DFT results

## single W adatom on a pseudomorphic two-layer Nb film on W(110)
transition-state theory on PBEsol with r²SCAN+rVV10's prefactor results
remark: not checked against measurements; the added element's arrangement is assumed
rate per path of hopping in the easiest direction (25 °C): 400000 s⁻¹
rate per path of hopping in the easiest direction (100 °C): 8.3e+06 s⁻¹
rate per path of hopping in the easiest direction (250 °C): 2.6e+08 s⁻¹
rate per path of hopping in the easiest direction (400 °C): 1.8e+09 s⁻¹

## a single Mg adatom on Mo(110)
transition-state theory on PBEsol with r²SCAN+rVV10's prefactor results
remark: the same calculation in r2SCAN+rVV10 missed its lab check on barriers
rate per path of hopping in the easiest direction (25 °C): 2e+09 s⁻¹
rate per path of hopping in the easiest direction (100 °C): 8.6e+09 s⁻¹
rate per path of hopping in the easiest direction (250 °C): 4.5e+10 s⁻¹
rate per path of hopping in the easiest direction (400 °C): 1.1e+11 s⁻¹

## a single Mo adatom on Ru(10-10)
transition-state theory on r²SCAN+rVV10 with PBEsol's prefactor results
remark: this method missed its lab check on barriers; the slab's magnetism may be an artefact
rate per path of hopping in the easiest direction (25 °C): 75000 s⁻¹
rate per path of hopping in the easiest direction (100 °C): 2.6e+06 s⁻¹
rate per path of hopping in the easiest direction (250 °C): 1.5e+08 s⁻¹
rate per path of hopping in the easiest direction (400 °C): 1.4e+09 s⁻¹

## single Cu self-adatom on Cu(110) under 1.5% biaxial compression
transition-state theory on RPBE with r²SCAN+rVV10's prefactor results
remark: not checked against measurements
rate per path of hopping in the easiest direction (25 °C): 4.6e+07 s⁻¹
rate per path of hopping in the easiest direction (100 °C): 4.1e+08 s⁻¹
rate per path of hopping in the easiest direction (250 °C): 5e+09 s⁻¹
rate per path of hopping in the easiest direction (400 °C): 2e+10 s⁻¹

## single ruthenium adatom on Ta(110) whose surface layer is a quarter Ag
transition-state theory on PBEsol with r²SCAN+rVV10's prefactor results
remark: not checked against measurements; the added element's arrangement is assumed
rate per path of hopping in the easiest direction (25 °C): 1.7e-13 s⁻¹
rate per path of hopping in the easiest direction (100 °C): 1.9e-08 s⁻¹
rate per path of hopping in the easiest direction (250 °C): 0.012 s⁻¹
rate per path of hopping in the easiest direction (400 °C): 18 s⁻¹

## one adsorbed Mo atom on an Rh(100) substrate
transition-state theory on RPBE with r²SCAN+rVV10's prefactor results
remark: the same calculation in r2SCAN+rVV10 missed its lab check on barriers
rate per path of hopping in the easiest direction (25 °C): 2.3e-08 s⁻¹
rate per path of hopping in the easiest direction (100 °C): 0.00026 s⁻¹
rate per path of hopping in the easiest direction (250 °C): 11 s⁻¹
rate per path of hopping in the easiest direction (400 °C): 4100 s⁻¹

## one Cu atom coadsorbed with 0.25 monolayer of O on Ir(111)
transition-state theory on PBEsol with r²SCAN+rVV10's prefactor results
remark: not checked against measurements; the added element's arrangement is assumed
rate per path of hopping in the easiest direction (25 °C): 6.2e+06 s⁻¹
rate per path of hopping in the easiest direction (100 °C): 8.2e+07 s⁻¹
rate per path of hopping in the easiest direction (250 °C): 1.6e+09 s⁻¹
rate per path of hopping in the easiest direction (400 °C): 8e+09 s⁻¹

## a single Cu adatom on Co(0001) with Si in a quarter of its top layer
transition-state theory on RPBE results
remark: not checked against measurements; the added element's arrangement is assumed
rate per path of hopping in the easiest direction (25 °C): 5.4e+10 s⁻¹

## a single S adatom on Ni(111)
transition-state theory on r²SCAN+rVV10 with RPBE's prefactor results
remark: this method missed its lab check on barriers
rate per path of hopping in the easiest direction (25 °C): 2.8e+07 s⁻¹
rate per path of hopping in the easiest direction (100 °C): 3.2e+08 s⁻¹
rate per path of hopping in the easiest direction (250 °C): 5.1e+09 s⁻¹
rate per path of hopping in the easiest direction (400 °C): 2.4e+10 s⁻¹

## single Mn adatom on H-terminated Si(111) (one H per surface Si atom)
transition-state theory on rev-vdW-DF2 with r²SCAN+rVV10's prefactor results
remark: the same calculation in r2SCAN+rVV10 missed its lab check on barriers; the adatom is metastable, as it's lower once it enters or rearranges the surface
rate per path of hopping in the easiest direction (25 °C): 1.5e+08 s⁻¹
rate per path of hopping in the easiest direction (100 °C): 1.2e+09 s⁻¹
rate per path of hopping in the easiest direction (250 °C): 1.3e+10 s⁻¹
rate per path of hopping in the easiest direction (400 °C): 4.7e+10 s⁻¹